DFT results

[r²SCAN] HfRu8Si7 (hafnium ruthenium silicide) (Pm-3m): E_f = -0.67 eV per atom
[r2SCAN+rVV10] Ca3Mg3Te2O12 (R3): E_f = -2.50 eV per atom
[r2SCAN+rVV10] Cs3Sc4Se8 (R-3m): E_f = -1.80 eV per atom
[r²SCAN] LiHF2 (R-3m): E_f = -2.46 eV per atom; vs observed: formation enthalpy = -938.05 kJ/mol
[HSE06+D3] RbNaLiAlAs2 (Pbcm): E_f = -0.76 eV per atom
[r2SCAN+rVV10] Ti3Si3TeSe2 (Cmm2): E_f = -0.86 eV per atom
[r²SCAN] tricopper antimonide (I-43d): E_f = 0.09 eV per atom; vs observed: Cu3Sb (phase not stated): formation enthalpy = -0.0271 eV/atom (298 K)
[r2SCAN+U+rVV10] copper metasilicate (Pmma): E_f = -2.12 eV per atom
[HSE06+D3] LiCuCdGeS4 (I-4): E_f = -0.74 eV per atom
[HSE06] Si9P4S12 (P-43m), NM calculation: E_f = -0.59 eV per atom
[r²SCAN] Ti-W-Mn compound TiWMn2 (Fm-3m): E_f = -0.08 eV per atom
[r²SCAN] SrLa2NiS2 (strontium lanthanum nickel sulfide) (Cmcm): E_f = -1.66 eV per atom
[r²SCAN] SrB12O19 (Pmn2_1): E_f = -2.63 eV per atom
[r2SCAN+rVV10] ordered Sn0.5Ge0.5Te (R3m): E_f = -0.15 eV per atom
[r2SCAN+rVV10] Mg22SnTe24 (magnesium tin telluride) (Amm2): E_f = -0.96 eV per atom
[r²SCAN] Hg-Al compound HgAl9 (P4/nmm), NM calculation: E_f = 0.04 eV per atom
[HSE06] BiSbClF7 (P-1): E_f = -2.20 eV per atom
[r²SCAN] Ti2Si (titanium silicide) (Fddd): E_f = -0.70 eV per atom
[r2SCAN+rVV10] Na4CuSc2In3ZrS12 (P2/m): E_f = -1.42 eV per atom
[r²SCAN] magnesium nitride (C2/m): E_f = -0.81 eV per atom; vs observed: Mg3N2 (cubic, Ia-3): formation enthalpy = -461.5 kJ/mol (298 K)
[r2SCAN+rVV10] Cu3Mg2SbO6 (C2/m): E_f = -1.73 eV per atom
[r²SCAN] Nb2Si (niobium silicide) (P6_222): E_f = -0.63 eV per atom
[r²SCAN] LiYF4 (Ia-3d): E_f = -3.94 eV per atom
[HSE06] Sr3AgAsO6 (R-3c): E_f = -2.08 eV per atom
[r2SCAN+rVV10] Rb2SrSb4O12 (R-3): E_f = -1.96 eV per atom
[r²SCAN] CoPdGe2 (cobalt palladium germanide) (Pmc2_1): E_f = -0.25 eV per atom
[B3LYP] Sn12Ge11TeO48 (P2/m): E_f = -1.55 eV per atom
[r²SCAN] Bi5Ru2O12 (bismuth ruthenium oxide) (C2/m): E_f = -1.23 eV per atom
[r²SCAN] KIr2Si2 (potassium iridium silicide) (I4/mmm): E_f = -0.56 eV per atom
[r2SCAN+rVV10] Cu3BS3 (Pnma): E_f = -0.29 eV per atom
[r²SCAN] SnNbS2 (tin niobium sulfide) (P6_3/mmc): E_f = -0.98 eV per atom
[r²SCAN] Pd3AlTaSe4 (palladium aluminum tantalum selenide) (P-43m): E_f = -0.34 eV per atom